| Formula | Space group | Theory | Refractive index extrapolated to infinite wavelength | ε_∞ | Index of refraction at 589 nm | Optical anisotropy Δn in the long-wavelength limit | Double refraction for 589 nm light | Abbe number V_d |
|---|---|---|---|---|---|---|---|---|
| As1 Br1 O8 P2 | No. 12 | r²SCAN shifted to the HSE06 gap | 1.71 | 2.91 | 1.73 | 0.236 | 0.262 | 35 |